First-principles data

rev-vdW-DF2 run on WMoS4 [P-6m2], +1.6% biaxial strain in the (0001) plane finished: a-axis lattice constant = 3.219 Å, c = 12.29 Å
LDA run on RuAl2 [Fm-3m], (110) facet, d_slab = 4.1 Å finished: average nearest-neighbor distance ⟨d_NN⟩ = 2.371 Å, film thickness measured between the outermost atomic centers = 1.877 Å, shortest interatomic distance = 2.371 Å
MACE-MPA-0 (machine-learned potential) run on Ta2ZrC3 [P-3m1] finished: atomic volume = 11.7 Å3/atom
PBEsol run on Si2GeSn [P3m1], (11-20) facet, H-terminated 4.1 Å slab finished: E_vac − E_CBM = 2.73 eV
PBEsol run on Ti4ZrN5 [Immm], (001) facet, d_slab = 7.6 Å finished: average nearest-neighbor distance ⟨d_NN⟩ = 2.013 Å, film thickness measured between the outermost atomic centers = 6.016 Å, shortest interatomic distance = 1.963 Å
PW91 run on zinc-blende GaN [F-43m], (110) surface, 6.4 Å film finished: E_vac − E_CBM = 4.29 eV [observed: GaN (P63mc): electron affinity 4.11 eV]
PBEsol run on ZnMgSe2 [R3m], (11-20) facet, d_slab = 4.1 Å finished: average nearest-neighbor distance ⟨d_NN⟩ = 2.401 Å, film thickness measured between the outermost atomic centers = 2.580 Å, shortest interatomic distance = 2.365 Å
TPSS run on AgAlO2 [P63/mmc], neutral Al-on-Ag antisite, 32-atom cell, from the pure elements (remark: doubtful: it includes the strain energy of another functional's geometry) finished: E_f = -1.09 eV
PBEsol run on ZnTe, (110) facet, d_slab = 8.7 Å finished: computed smallest direct gap = 1.704 eV [observed: bulk ZnTe (F-43m): band gap 2.28 eV (298 K)]
PBEsol run on Cr2ThB6 [Immm] finished: formation energy = -0.65 eV/atom
PBEsol run on Al3CuNi [P3m1], cobalt substitutional on nickel (Co_{Ni}), 25% Co substitution finished: density of states N(E) averaged over approximately E_F ± 0.4 eV = 0.241 states/eV per atom
GLLB-SC run on ZnO finished: computed bandgap energy = 2.25 eV [observed: band gap 3.37 eV (wurtzite, bulk)]
revPBE run on MnCo2Ti [Fm-3m], (110) facet, d_slab = 6.0 Å (remark: doubtful) finished: vacuum work function = 4.01 eV
r²SCAN+rVV10 run on MoWTe4 [Cm], freestanding sheet, 2-layer slab finished: cleavage energy = 0.36 J m-2
HSE06 run on GeSc2Te4 [I-4m2], (100) surface, 8.7 Å film finished: computed bandgap energy = 1.09 eV
SevenNet-0 (machine-learned potential) run on Ga3YO6 [R3] finished: Debye temperature Θ_D from the average sound velocity = 479.0 K
PBE run on AgTiGe, (10-10) film, about 12 Å thick (on the ordered crystal's own axes), with Tl for the outermost Ag finished: vacuum work function = 3.54 eV
LDA run on TiZrHf2Si4 [Pm] finished: density of states N(E) averaged over approximately E_F ± 0.4 eV = 0.328 states/eV per atom
LDA run on AlGaSe3 [R32] finished: elastic tensor component C44 = 24.57 GPa, Poisson's ratio ν_H in the Hill approximation = 0.316, longitudinal sound velocity v_l (polycrystalline) = 4.694 km s⁻¹, polycrystalline transverse sound velocity = 2.437 km s⁻¹, Debye temperature Θ_D from the average sound velocity = 296.9 K
r2SCAN run on CdMgS2 [R-3m], indium substitutional on cadmium (In_{Cd}), 1/7 substitution finished: energy of substitution = 0.77 eV
PBE0 run on YInSc4N6 [Cmmm] finished: computed largest E_g near the Fermi energy = 1.986 eV, computed energy of the lowest unoccupied state relative to the highest occupied state = 1.986 eV
MACE-MPA-0 (machine-learned potential) run on Ti2HfN3 [P-3m1], (10-10) facet, d_slab = 10.6 Å finished: specific surface energy = 2.53 J m-2
MACE-MPA-0 (machine-learned potential) run on NaSbSe2 [Fd-3m] finished: formation energy = -0.64 eV/atom
r2SCAN run on NaCl-type ScS, (110) facet, d_slab = 7.3 Å finished: specific surface energy = 1.11 J m-2
PBEsol run on SnSiO4 [C2221] finished: a-axis lattice constant = 7.208 Å, b = 7.238 Å, c = 7.474 Å
GFN1-xTB (tight binding) run on Zr3WSe8 [Pmm2] (remark: doubtful: it relaxed to a cell whose proportions differ from the given one's by over 8%) finished: computed bandgap energy = 0.00 eV
PBE run on ZnGePAs [R3m] finished: density of states N(E) averaged over approximately E_F ± 0.2 eV = 0.232 states/eV per atom, average band velocity magnitude at E_F = 4.213 10⁵ m/s
LAK run on rutile GeO2, (100) facet, d_slab = 11.2 Å finished: computed bandgap energy = 2.65 eV [observed: bulk GeO2 (rutile, P42/mnm): optical gap 5.35 eV (direct-allowed transition)]
TPSS run on VTiZrN3 [P3m1], neutral zirconium antisite on the vanadium site (Zr_{V}), 24-atom supercell, elemental reference states (remark: doubtful: it includes the strain energy of another functional's geometry) finished: E_f = -1.30 eV
PET-OMAD-S (machine-learned potential) run on CdMgTe2 [R3m] finished: formation energy = -0.60 eV/atom
PET-OMAD-S (machine-learned potential) run on In5As4Sb [R3m] finished: elastic tensor component C44 = 20.08 GPa, Poisson's ratio ν_H in the Hill approximation = 0.300, Vickers hardness H_V from an empirical formula = 3.417 GPa
HSE06@PBE run on monoclinic AlGaO3, (100) facet, d_slab = 11.7 Å finished: E_vac − E_CBM = 3.21 eV